DFT results

According to HSE06, CuGaSiO4 (No. 12) has a computed minimum direct energy gap of 1.540 eV.
At the PET-OMat-S (machine-learned potential) level, La4HfZr2O12 (R-3) (+2% uniaxial strain along [11-20]) shows a strain energy of 3.597 meV per atom and a uniaxial normal stress (compression negative) of 4.128 GPa.
According to PET-MAD-S 1.6 (machine-learned potential), HgZnS2 (P63mc) has a B0 of 63 GPa.
According to PBEsol, CaCoO2 (P4/mmm) (+2% uniaxial strain along [100]) has an average volume per atom of 11.3 Å^3/atom.
According to PBE, ordered Ta0.5Nb0.5C (No. 187) (+1.6% biaxial strain in the (0001) plane) has an a of 3.771 Å, a unit-cell parameter c of 4.402 Å, a ρ_calc of 9.121 g/cm3, a mean nearest-neighbor separation of 2.177 Å, a shortest center-to-vertex distance in the C coordination polyhedron of 2.177 Å and a first-shell C bond distance (max.) of 2.201 Å.
According to PET-OMat-S (machine-learned potential), Sc6Cr2CN (No. 225) has a frequency of the lowest Γ-point optical mode (negative values denote imaginary frequencies) of -68.66 1/cm.
At the r2SCAN level, K6ZnTe4 (No. 186) shows an average volume per atom of 39.2 Å^3/atom.
At the LAK level, CsAlO2 (No. 227) shows a Poisson's ratio from the Hill-averaged bulk and shear moduli of 0.276, a longitudinal sound velocity vl (polycrystalline) of 6.182 km s⁻¹, a polycrystalline transverse sound velocity of 3.441 km s⁻¹ and a θD^el of 443.9 K.
According to SevenNet-0 (machine-learned potential), PtPd2NiSi4 (No. 6) has a B0 of 141 GPa.
According to LAK, ordered Mg0.75Zn0.25O (No. 47) (-3% uniaxial strain along [100]) has a computed band-gap energy of 4.17 eV.
At the r2SCAN+rVV10 level, ordered Rh3Ge0.5Si0.5 (No. 123) (remark: doubtful: it includes the strain energy of another functional's geometry) shows a formation energy per atom of -0.28 eV per atom.
According to PBE+D3(BJ), ordered Bi2Se1.5Te1.5 (No. 6) (+0.5% biaxial strain in the (001) plane) has a strain energy of 0.296 meV per atom and an average in-plane stress (tensile positive) of 0.312 GPa.
At the PBE level, GaH2F (No. 123) (remark: doubtful) shows an average volume per atom of 11.8 Å^3/atom.
Measurements on InP (F-43m) find a band gap of 1.35 eV (cubic (-43m)). At the HSE06@PBE level, zinc-blende InP (F-43m) shows a computed minimum direct energy gap of 1.334 eV.
According to PBEsol, η-Cu2In (P63/mmc) (on the lattice of Ni2In) has a density of electronic states g(E) within roughly 0.2 eV on either side of the Fermi level of 0.185 states/eV per atom.
According to PBE, orthorhombic LaScO3 (Pnma) (-1.2% biaxial strain in the (001) plane) has a strain energy of 3.308 meV per atom and an average in-plane stress (tensile positive) of -3.162 GPa.